Within MACE-MPA-0 (machine-learned potential), trigonal Mn2Fe3Al4 (P-3m1) (at 4 gigapascals) is found to have an atomic volume of 12.0 Å3/atom.
Within DFT-HSE06, monoclinic C5FeSe5 (C2/c) (remark: doubtful: it includes the strain energy of another functional's geometry) is found to have a ΔH_f of 1.14 eV atom⁻¹.
Within rev-vdW-DF2, orthorhombic Nb3W (Immm) is found to have a calculated E_gap of 0.00 eV.
rhombohedral Li3WO3H3 (R3) was studied in DFT-PBEsol, where its VRH shear modulus G equals 24.14 GPa, its Young's modulus (Voigt–Reuss–Hill average) equals 62.29 GPa, its C11 equals 108.1 GPa, its C12 equals 39.77 GPa and its C13 equals 23.19 GPa.
La3ScSb5 (P63/mcm) was studied in PET-OMat-S (machine-learned potential), where its VRH shear modulus G equals 31.69 GPa, its Young's modulus (Voigt–Reuss–Hill average) equals 80.54 GPa, its C11 equals 107.0 GPa, its C12 equals 43.81 GPa, its C13 equals 27.86 GPa and its C33 equals 114.5 GPa.
Within DFT-PBEsol, rhombohedral Ag4Sn (R-3m) is found to have an incompressibility of 95 GPa.
C3H9ISn (P21/m) was studied in rVV10, where its frequency of the lowest Γ-point optical mode (negative values denote imaginary frequencies) equals -32.77 cm⁻¹.
Within DFT-PBEsol, orthorhombic Au7AgCuSn3 (Imm2) (+1.2% [010] uniaxial strain) is found to have an atomic volume of 18.0 Å3/atom.
rhombohedral MgMn6Se5Te2 (R3m) was studied in PET-OMat-S (machine-learned potential), where its VRH shear modulus G equals 13.03 GPa, its Young's modulus (Voigt–Reuss–Hill average) equals 35.45 GPa, its C11 equals 62.21 GPa, its C12 equals 31.29 GPa, its C13 equals 31.20 GPa and its C33 equals 69.20 GPa.
Within MACE-MPA-0 (machine-learned potential), Rb2K2Zn2SnSi (Amm2) is found to have a ΔH_f of -0.07 eV atom⁻¹.
Within optB88-vdW, hexagonal CsZnP (P-6m2) is found to have a C13 of 15.43 GPa, a C33 of 67.59 GPa, a C44 of 19.52 GPa, a Hill-averaged Poisson ratio of 0.235, a polycrystalline longitudinal sound velocity of 4.117 km s⁻¹ and a transverse wave speed c_T in a polycrystalline solid of 2.424 km s⁻¹.
tetragonal Mn4Ni5 (I4/mmm) (biaxially strained by -1.5% in the (001) plane) was studied in DFT-r2SCAN (remark: not the ground state; doubtful), where its E_strain equals 3.539 meV atom⁻¹ and its average of the two in-plane principal stresses (tension taken as positive) equals -3.253 GPa.
Within TM, orthorhombic BaCuZn2 (Cmcm) is found to have an electronic DOS in a window of about ±0.2 eV centered on the Fermi energy of 0.505 states/eV per atom.
Within DFT-PBEsol, tetragonal MnCo2Al2Ga2 (P4mm) is found to have a total magnetic moment per atom of 0.23 μB/atom.
Within DFT-r2SCAN, orthorhombic V6Ni3Pt (Amm2) (at 12 gigapascals) is found to have an electronic DOS in a window of about ±0.2 eV centered on the Fermi energy of 0.878 states/eV per atom.
A 2D sheet of Hf3S4Se2 was studied in HSE06@PBE, where its E_vac − E_VBM equals 6.26 eV.
Within DFT (LDA), cubic LiTiRhGe (F-43m) is found to have a frequency of the lowest Γ-point optical mode (negative values denote imaginary frequencies) of 206.0 cm⁻¹, an average ε_∞ of 19.95, an orientationally averaged refractive index in the long-wavelength limit of 4.466 and a refractive index difference n_e − n_o of 0.000.
C3H5N3O8 (Cmc21) (-1% biaxial strain in the (001) plane) was studied in HSE06+D3(BJ), where its electron band mass equals 5.90 m0.
tetragonal ordered Mg0.25Hg0.5Zn0.25Te (P-4m2) (-1% [001] uniaxial strain) was studied in DD-RSH-CAM, where its calculated smallest direct gap equals 1.333 eV.
Ta2MoS5Se (Cm) was studied in r²SCAN+D3(BJ)-ATM+SOC (remark: doubtful: it includes the strain energy of another functional's geometry), where its ΔH_f equals -1.14 eV atom⁻¹.
Sr4SiGeO8 (Cmmm) was studied in DFT (LDA) (remark: doubtful: it includes the strain energy of another functional's geometry), where its ΔH_f equals -3.02 eV atom⁻¹.
Cu4ZnCdSi2S4Se4 (P1) (+1% uniaxial strain along [010], other dimensions held) was studied in DFT-r2SCAN, where its mean nearest-neighbor separation equals 2.265 Å, its shortest S–neighbor distance in the first coordination shell equals 2.142 Å and its distance from sulfur to the furthest atom in its first coordination sphere equals 2.549 Å.
Within WC, tetragonal Sr5Bi2OSe (P4/mmm) is found to have an atomic volume of 31.2 Å3/atom.
rhombohedral MnFeCoNi (R3m) ((0001) in-plane biaxial strain of +4.5%, no out-of-plane cell relaxation) was studied in DFT-PBEsol, where its total magnetic moment per atom equals 0.94 μB/atom. Experimentally, unstrained MnFeCoNi (fcc, Fm-3m) has a saturation moment per atom of 0.19 μB (as-cast, not at 0 K).